Computed values

| crystal | symmetry | theory | remark | result | expt. |
|---|---|---|---|---|---|
| Nb6 O24 Sc5 Zn1 | P-1 | r²SCAN | the magnetic order is undecided | largest atomic moment 0.73 μB; magnetisation 0.03 T; lead of parallel spins over the best other order 0.0 meV per magnetic atom | - |
| O19 Ti10 | P-1 | r²SCAN | the magnetic order is undecided | largest atomic moment 0.36 μB; magnetisation 0.08 T; size of the spin polarisation at Fermi level 94 % | - |
| Cu2 O4 Pb1 | I41/a | r2SCAN+U | - | largest atomic moment 0.63 μB; magnetisation 0.00 T; lead of parallel spins over the best other order -5.2 meV per magnetic atom | - |
| Mn1 Ni1 O3 | Ibca | HSE06 | - | largest atomic moment 2.65 μB; magnetisation 0.24 T; lead of parallel spins over the best other order -21 meV per magnetic atom | Mn1 Ni1 O3 (R-3): ordered moment 2.2 μB (for Mn, neutron diffraction); Mn1 Ni1 O3 (ilmenite, R-3): saturation magnetisation 0.126 T (298 K) |
| Cu1 Dy2 Ga2 O7 | Pnnm | r²SCAN | 4f moments left out | largest atomic moment 0.65 μB; magnetisation 0.00 T; lead of parallel spins over the best other order -9 meV per magnetic atom | - |
| Ni1 O3 Sc1 | P21/c | r²SCAN | - | largest atomic moment 1.35 μB; magnetisation 0.24 T; lead of parallel spins over the best other order 15 meV per magnetic atom | - |
| In2 Ru4 Ta3 | I4/mmm | r²SCAN | the magnetic order is undecided | largest atomic moment 0.11 μB; magnetisation 0.01 T; size of the spin polarisation at Fermi level 6 %; lead of parallel spins over the best other order -2 meV per magnetic atom | - |
| Co5 Ga2 Ge2 | R-3m | r²SCAN | - | largest atomic moment 2.14 μB; magnetisation 0.00 T; size of the spin polarisation at Fermi level 0.00 %; lead of parallel spins over the best other order -5.8 meV per magnetic atom | - |
| Ca8Gd15AuO32 | C2/m | r²SCAN | the magnetic order is undecided | largest atomic moment 6.85 μB; magnetisation 0.09 T; lead of parallel spins over the best other order -4 meV per magnetic atom | - |
| Ag8 I1 In7 Mn1 Se3 Te12 | P1 | r2SCAN+rVV10 | - | largest atomic moment 4.33 μB; magnetisation 0.00 T; lead of parallel spins over the best other order -5 meV per magnetic atom | - |
| Ba2RhGa | R3m | r2SCAN+rVV10 | the magnetic order is undecided | largest atomic moment 0.03 μB; magnetisation 0.03 T; size of the spin polarisation at Fermi level 7 % | - |
| Bi4 Nb10 O36 Tc1 Te1 | P1 | r²SCAN | the magnetic order is undecided | largest atomic moment 1.62 μB; magnetisation 0.05 T; lead of parallel spins over the best other order 0.0 meV per magnetic atom | - |
| Ba17 Hf18 N36 | P4mm | r²SCAN | the magnetic order is undecided | largest atomic moment 0.16 μB; magnetisation 0.01 T; size of the spin polarisation at Fermi level 31 %; lead of parallel spins over the best other order 3 meV per magnetic atom | - |
| Al14 Fe6 Ni7 | R-3 | r²SCAN | - | largest atomic moment 1.34 μB; magnetisation 0.00 T; size of the spin polarisation at Fermi level 0.00 %; lead of parallel spins over the best other order -40 meV per magnetic atom | - |
| Ni5GeTe2 | I4/mmm | r²SCAN | - | largest atomic moment 0.32 μB; magnetisation 0.00 T; size of the spin polarisation at Fermi level 0.00 %; lead of parallel spins over the best other order -8 meV per magnetic atom | - |
| Co3 Mn2 Si1 | Cmmm | r²SCAN | - | largest atomic moment 3.30 μB; magnetisation 1.59 T; size of the spin polarisation at Fermi level 71 %; lead of parallel spins over the best other order 41 meV per magnetic atom | - |